| crystal | case | method | remark | result |
|---|---|---|---|---|
| H_i defect in amorphous In-Ga oxide, cation ratio In:Ga = 2:1 | 180-atom supercell, sample 3, E$_F$ at the CBM, referenced to ½H$_2$ | DD-PBE0 | a learned potential made the glass; the activation energy is too high, to judge by measurements | sum of the lowest formation energy and the long-range migration barrier, charge +1 0.43 eV |
| H_i defect in amorphous In-Ga oxide, cation ratio In:Ga = 1:1 | 180-atom supercell, sample 8, E$_F$ at the CBM, referenced to ½H$_2$ | hybrid DFT (HSE06) | a learned potential made the glass; the activation energy is too high, to judge by measurements | sum of the lowest formation energy and the long-range migration barrier, charge +1 0.50 eV |
| a-InGaZnO$_4$:H_i | 168-atom supercell, sample 3, E$_F$ at the CBM, referenced to ½H$_2$ | DFT (r2SCAN) | a learned potential made the glass; the activation energy is too high, to judge by measurements | sum of the lowest formation energy and the long-range migration barrier, charge +1 0.07 eV |
| missing oxygen atom in amorphous In-Ga oxide with an In-to-Ga atomic ratio of 3:1 | 180-atom supercell, sample 2, E$_F$ at the CBM, referenced to ½O$_2$ | DFT (r2SCAN) | a learned potential made the glass; not checked against measurements | sum of the lowest formation energy and the long-range migration barrier, charge +2 2.74 eV |
| V_O defect in amorphous In-Ga-Zn oxide, In/Ga/Zn = 3/1/2 | averaged over samples, E$_F$ at the CBM, relative to ½O$_2$ | HSE06 (relaxed in HSE06) | a learned potential made the glass; not checked against measurements | sum of the lowest formation energy and the long-range migration barrier, charge +2 3.05 eV |
| H at an interstitial site in amorphous In-Ga-Zn oxide (In:Ga:Zn = 3:2:1 at. ratio) | 174-atom supercell, sample 3, E$_F$ at the CBM, referenced to ½H$_2$ | DFT (r2SCAN) | a learned potential made the glass; the activation energy is too high, to judge by measurements | sum of the lowest formation energy and the long-range migration barrier, charge +1 0.05 eV |
| V_O defect in amorphous In-Ga-Zn oxide, In/Ga/Zn = 2/1/3 | 162-atom supercell, sample 3, E$_F$ at the CBM, referenced to ½O$_2$ | hybrid DFT (HSE06) | a learned potential made the glass; not checked against measurements; a lower path may be missing | sum of the lowest formation energy and the long-range migration barrier, charge +2 2.83 eV |
| V_O defect in amorphous In-Ga-Zn oxide, In/Ga/Zn = 3/1/1 | 168-atom supercell, sample 8, E$_F$ at the CBM, referenced to ½O$_2$ | HISS | a learned potential made the glass; not checked against measurements | sum of the lowest formation energy and the long-range migration barrier, charge +2 3.83 eV |
| an O vacancy in amorphous In-Ga-Zn oxide (In:Ga:Zn = 1:3:2) | 168-atom sample no. 4, Fermi level at the conduction band minimum, against ½O2 | hybrid DFT (HSE06) | a learned potential made the glass; not checked against measurements; corrected for the glass's own relaxation | sum of the lowest formation energy and the long-range migration barrier, charge +2 4.11 eV |
| interstitial H in amorphous In-Zn oxide (In:Zn = 1:2) | 156-atom sample no. 1, Fermi level at the conduction band minimum, against ½H2 | HSE06 (relaxed in HSE06) | a learned potential made the glass; the activation energy is too high, to judge by measurements | sum of the lowest formation energy and the long-range migration barrier, charge +1 0.13 eV |
| H at an interstitial site in amorphous In-Ga-Zn oxide (In:Ga:Zn = 1:2:1 at. ratio) | 171-atom supercell, sample 2, E$_F$ at the CBM, referenced to ½H$_2$ | DD-PBE0 | a learned potential made the glass; the activation energy is too high, to judge by measurements | sum of the lowest formation energy and the long-range migration barrier, charge +1 0.68 eV |
| V_O defect in amorphous In-Ga-Zn oxide, In/Ga/Zn = 2/3/1 | 174-atom supercell, sample 2, E$_F$ at the CBM, referenced to ½O$_2$ | hybrid DFT (HSE06) | a learned potential made the glass; not checked against measurements; corrected for the glass's own relaxation | sum of the lowest formation energy and the long-range migration barrier, charge +2 3.65 eV |